DFT results

compound & case & functional & remark & log10 of the equilibrium fractional coverage by the intact molecule, ignoring reactions (250 °C) \\
\hline
methylated a-SiO$_2$ slab modeling SiOCH, bearing 2.8 Si-CH$_3$ groups and 1.4 OH groups per nm² & trihydrido(trimethylamine)aluminium adsorbed, cell footprint 1.45 nm², gas pressure set to 10 Pa & transition-state theory on r2SCAN+rVV10 & not checked against measurements; one patch of a glass that a learned potential made; the slab may have a lower form & -5.7 \\